crystal	symmetry	system	theory	remark	result
V2IrC	-	(11-20) film, about 7 Å thick (on the ordered crystal's own axes)	optB88-vdW	-	density of states within about 0.2 eV of the Fermi level 0.900 states/eV per atom
trigonal NbSi4C5	P3m1	bismuth dopant on a niobium site (Bi_Nb), sublattice concentration 1/7	AM05	doubtful: it includes the strain energy of another functional's geometry	substitution energy 3.16 eV
Ba4SrZn5	P4/mmm	(101) surface, 11.6 Å film	r2SCAN+SOC	-	work function 2.81 eV
tetragonal tribarium silicate (Ba3SiO5)	I4/mcm	rhenium dopant on a silicon site (Re_Si), sublattice concentration 1/4	TASK	-	net spin moment of the cell 1.003 μB; largest spin moment on one atom 0.772 μB